Computed values

In3Lu6N2P (space group C2/m) was studied in HSE06, where its ΔE_f equals -1.09 eV atom⁻¹.
Within r²SCAN, Cu2GeS3TeZn (space group Cm) is found to have a ΔE_f of -0.45 eV atom⁻¹.
RbBeSb (space group P-6m2) was studied in AM05, where its ΔE_f equals -0.15 eV atom⁻¹.
Within PBEsol, INaO6Sr2 (space group Fm-3m) is found to have a ΔE_f of -1.88 eV atom⁻¹.
Ni3AgAu2In6 (space group R-3) was studied in PBEsol, where its ΔE_f equals -0.13 eV atom⁻¹.
FScSe (space group P4/nmm) was studied in SCAN+rVV10, where its ΔE_f equals -2.88 eV atom⁻¹.
Si2Y3 (space group R-3m) was studied in optB88-vdW, where its ΔE_f equals -0.40 eV atom⁻¹.
Within PBEsol, AgCs2Cu3K2 (space group Pmm2) is found to have a ΔE_f of 0.35 eV atom⁻¹.
Within WC, Mg2Cd2Se3Te (space group Cm) (remark: doubtful: it includes the strain energy of another functional's geometry) is found to have a ΔE_f of -0.77 eV atom⁻¹.
Within PBEsol, Al3GaP3Sb (space group Amm2) is found to have a ΔE_f of -0.38 eV atom⁻¹.
Within LDA, N2Ni3Si4Sr2Zn (space group C222) (remark: doubtful: it includes the strain energy of another functional's geometry) is found to have a ΔE_f of -0.90 eV atom⁻¹.
Within LDA, C3Nb2Ta (space group Immm) (remark: doubtful: it includes the strain energy of another functional's geometry) is found to have a ΔE_f of -0.65 eV atom⁻¹.
Within r2SCAN+SOC, Zr3WN4 (space group Pmm2) is found to have a ΔE_f of -1.44 eV atom⁻¹.
Within HSE06, CNb2Si (space group Pmn21) (remark: doubtful: it includes the strain energy of another functional's geometry) is found to have a ΔE_f of -0.49 eV atom⁻¹.
CuSn4 (space group Ccce) was studied in r2SCAN+D3(BJ)+SOC, where its ΔE_f equals 0.11 eV atom⁻¹.
reidite (zirconium silicate) (space group I41/a) was studied in r²SCAN, where its ΔE_f equals -3.36 eV atom⁻¹. When ZrSiO4 (phase not stated) is measured, the formation enthalpy is -2023.8 kJ/mol (298 K).